Crystal, Space group, Case, Theory, Result, measured
NiKO6I, P312, -1.2% uniaxial deformation along [0001], HSE06, calculated minimum vertical band gap 3.258 eV; median ħω of optical transitions 6.442 eV; strain energy 0.522 meV per atom; uniaxial normal stress (compression negative) -0.680 GPa, -
Ga2Se2Te, I41md, (001) in-plane biaxial strain of +0.75%, r2SCANh, calculated minimum vertical band gap 2.733 eV, -
Al2B4SbPAs4, Cm, -, HSE06, calculated minimum vertical band gap 0.960 eV; hole conductivity effective mass (directional harmonic mean) 0.252 m_e, -
TlSeO2F, P21/m, -, PBEsol0, calculated minimum vertical band gap 4.735 eV, -
Cd3HgTeSe3, R3m, -, HSE06, calculated minimum vertical band gap 0.939 eV; hole conductivity effective mass (directional harmonic mean) 0.227 m_e, -
ZnS, P3m1, -, LDA, calculated minimum vertical band gap 2.098 eV, "ZnS (zinc blende, F-43m): band gap 3.7 eV"
SnCeBa2O6, Fm-3m, -, r2SCAN, calculated minimum vertical band gap 2.575 eV, -
TaNaF6, P42/mcm, -, r2SCANh, calculated minimum vertical band gap 7.976 eV, -